{"formula": "NaLiY2S4", "sg": "P-1", "case": "P-1 order", "xc": "HSE06", "theoretical electronic band gap [eV]": 2.90}
{"formula": "AlGaInP3", "sg": "P3m1, #156", "case": "under biaxial strain of -1% in the (0001) plane", "xc": "HSE06@PBE", "theoretical electronic band gap [eV]": 1.92}
{"formula": "SnTiSr2O6", "sg": "P4/mmm, #123", "xc": "PBE", "theoretical electronic band gap [eV]": 1.93}
{"formula": "Hf5SiN8", "sg": "F-43m, #216", "xc": "PBEsol", "theoretical electronic band gap [eV]": 0.97}
{"formula": "VMgNaO4", "sg": "Cmcm, #63", "xc": "PBE", "theoretical electronic band gap [eV]": 3.55}
{"formula": "AgInAsCl", "sg": "P3m1", "case": "+2% biaxial strain in the (0001) plane, other dimensions held", "xc": "BLYP", "theoretical electronic band gap [eV]": 0.00}
{"formula": "NaMgAs", "sg": "P4/nmm", "case": "at 0.5 GPa", "xc": "GW (G0W0 from LDA)", "theoretical electronic band gap [eV]": 1.69}
{"formula": "pyrochlore LHO", "sg": "Fd-3m, #227", "xc": "r²SCAN0", "theoretical electronic band gap [eV]": 7.22, "expt.": "La2Hf2O7 (pyrochlore, Fd-3m): optical gap = 5.55 eV (film, indirect, annealed at 950 C, transmittance Tauc plot)"}